First-principles data

* face-centered tetragonal indium metal, (100) facet, 10.1 Å film: rev-vdW-DF2 (remark: doubtful) D(E) averaged from about 0.2 eV below to about 0.2 eV above EF 0.590 states/eV per atom
* B2 AuMg: PBE+D3(BJ) D(E) averaged from about 0.2 eV below to about 0.2 eV above EF 0.271 states/eV per atom, mean carrier speed at the Fermi energy 13.06 10⁵ m/s
* HfPtSi2 in Pmc21, (010) surface, 20.4 Å film: PBEsol D(E) averaged from about 0.2 eV below to about 0.2 eV above EF 0.541 states/eV per atom
* ordered Ge₂.₅Si₁.₅C in Cm, (010) facet, 5.5 Å film: LDA D(E) averaged from about 0.2 eV below to about 0.2 eV above EF 0.346 states/eV per atom